Q: What does r²SCAN+rVV10 give for K3NaS2 (space group Ibam)?
A: The ΔEf is -1.25 eV per atom.

Q: What does r2SCAN meta-GGA give for CaPd2Ag3 (space group No. 191)?
A: The absorptive part of the interband relative permittivity at 0.5 eV is 47, the absorptive part of the interband relative permittivity at 0.75 eV is 42, the absorptive part of the interband relative permittivity at 1 eV is 20, the absorptive part of the interband relative permittivity at 1.25 eV is 16, the absorptive part of the interband relative permittivity at 1.5 eV is 12 and the absorptive part of the interband relative permittivity at 2 eV is 8.6.